[HSE06] wurtzite AlN with hafnium substituted on 12.5% of cation sites and a compensating cation-vacancy concentration of 4.17% of cation sites, σ = 0, monodomain, single SQS configuration, Al₄₀Hf₆N₄₈ (remark: the same calculation in r2SCAN+rVV10 missed its lab check): d33 = 13.4 pm/V, d31 = -4.4 pm/V, d15 = -2.3 pm/V, d33,f with in-plane substrate clamping, along c = 9.52 pm/V
[LAK on r2SCAN geometries] amorphous In-Ga oxide (In:Ga = 1:1), O atom (of a hydroxyl; neighbours Ga at 1.89 Å (which has 3 O), In at 2.16 Å (7 O); H at 0.980 Å; 0.98 Å from the defect) at an O vacancy holding two H (charge +2; as one H on metal and a hydroxyl; the missing O was bonded to 1 In and 2 Ga; nearest metals Ga at 1.6 Å, In at 2.1 Å, Ga at 2.7 Å, Ga at 3.0 Å and In at 3.2 Å) (remark: such values missed their lab check; a learned potential made the glass; the sign means little, as η is near 1): oxygen-17 quadrupolar coupling C_Q = -5.52 MHz, electric field gradient asymmetry parameter = 0.98
[HSE06] N_O defect in a-Ga-Zn-O (Ga/Zn = 1/5), O site, first-shell Zn at 1.85, 1.94, 2.02 and 2.44 Å in the undefected cell (remark: a learned potential made the glass; not checked against measurements, and a related check on crystals missed; the RPA puts such levels lower in energy; one site in one model; includes a lasting rearrangement of the glass): (+/-) thermodynamic transition level below the conduction band edge = 0.90 eV
[r2SCAN with half a core hole] amorphous InGaZnO4, O atom (neighbours Ga at 1.85 Å (which has 4 O), Ga at 1.89 Å (4 O), Zn at 1.93 Å (4 O)), defect-free, quenched sample 5, 1 eV broadening, energy scale calibrated to ZnO's measured peak (remark: such values missed their lab check; a learned potential made the glass): leading-edge position of the O K-edge XAS at σ_abs = 0.25 Mb = 532.78 eV, centre of gravity of the oxygen K-edge X-ray absorption spectrum over 528–548 eV = 538.81 eV, X-ray energy at which the O K-edge absorption has its only peak = 535.9 eV
[r2SCAN ΔSCF on HSE06 geometries] SiO2 on diamond(111), O atom (bonded to 2 Si at 1.61 to 1.62 Å with an angle of 136°; 5.2 Å into the amorphous SiO2 from the interface) in a stack (remark: atoms' shifts narrowly missed their lab check; one small model of the interface): O 1s CLS vs. mean BE inside a-SiO₂ = -0.12 eV
[r2SCAN+rVV10] polar orthorhombic (Pca21) HfO₂ with Sc on 12.5% of the cation sites and compensating vacancies on 3.12% of the O sites, (111) film, -2% biaxial strain, one Hf₂₈Sc₄O₆₂ SQS: volume/cation = 32.47 Å3, mean displacement of the anions along the polar axis from the cubic fluorite positions = 0.237 Å, average in-plane stress (positive = tensile, negative = compressive) = -6.7 GPa
[r2SCAN+rVV10] bare W(110), surface W atom (bonded to 10 W, and to Cl of the adsorbate; level with the adsorbate-free surface's top heavy atom; one of 4 alike) beside reacted BCl3 (split into BCl (on W) and 2 × Cl (on W)), coverage 0.88 per nm² (remark: other products may be lower): min. W-W bond distance = 2.66 Å, largest bonded W–W distance = 3.18 Å, W–Cl(ads) bond length = 2.46 Å
[r2SCAN+rVV10//rev-vdW-DF2] reaction Co(CH3CH(CH2)CH3)Cl* → CoCl* + CH3CH(CH2)CH3* on Al/Co-terminated CoAl(110) (remark: this method puts whole depositions too far uphill; the energy of spin polarization is rev-vdW-DF2's; the program warned about an electronic state; the slab's lower magnetic state isn't used): energy change of the surface reaction, each species adsorbed on its own = -0.21 eV